{"compound": "Pt on Si's site near the interface of pseudomorphic Si0.75Ge0.25 on Si(001)", "system": "2.1 Å from the interface 1 plane, in Si₀.₇₅Ge₀.₂₅, coordinated to 4 Si", "method": "HSE", "remark": "one site in one model", "Franck–Condon (vertical) charge transition level, 0 → -1, above the Si₀.₇₅Ge₀.₂₅ valence band edge [eV]": 0.79, "Franck-Condon relaxation energy in charge state -1 after the vertical transition from 0 [eV]": 0.13, "Franck–Condon (vertical) charge transition level, -1 → 0, above the Si₀.₇₅Ge₀.₂₅ valence band edge [eV]": 0.52, "Franck-Condon relaxation energy in charge state 0 after the vertical transition from -1 [eV]": 0.14, "configuration coordinate displacement ΔQ for the 0/-1 transition [amu^½ Å]": 2.5}
{"compound": "interstitial O near the interface of SiO2 on Si0.75Ge0.25(001) strained to Si", "system": "1.9 Å into the amorphous SiO2 from interface 1, bonded to 1 Ge + 2 Si at charge +1, bonded to 2 Si at charge -2", "method": "HSE", "remark": "one site in one model; one charge is only metastable; its depth differs with its charge; this method missed its lab check; includes rebonding", "Franck–Condon (vertical) charge transition level, +1 → 0, above the Si₀.₇₅Ge₀.₂₅ valence band edge [eV]": 0.13, "Franck-Condon relaxation energy in charge state 0 after the vertical transition from +1 [eV]": 1.70, "configuration coordinate displacement ΔQ for the +1/0 transition [amu^½ Å]": 14.0}
{"compound": "interstitially incorporated H close to where the HfO₂/SiO₂ stack meets a strained Si₀.₇₅Ge₀.₂₅(001) layer pseudomorphic to Si", "system": "0.1 Å into the Si0.75Ge0.25 from interface 1, the upper (001) face of Si0.75Ge0.25 against SiO2, bonded to 1 Ge + 1 Si at charge +1, bonded to 1 Si at charge -1", "method": "HSE", "remark": "one site in one model; this method missed its lab check; includes rebonding", "Franck–Condon (vertical) charge transition level, +1 → 0, above the Si₀.₇₅Ge₀.₂₅ valence band edge [eV]": 0.88, "Franck-Condon relaxation energy in charge state 0 after the vertical transition from +1 [eV]": 0.37, "Franck–Condon (vertical) charge transition level, 0 → +1, above the Si₀.₇₅Ge₀.₂₅ valence band edge [eV]": 0.15, "Franck-Condon relaxation energy in charge state +1 after the vertical transition from 0 [eV]": 0.35, "configuration coordinate displacement ΔQ for the +1/0 transition [amu^½ Å]": 6.3}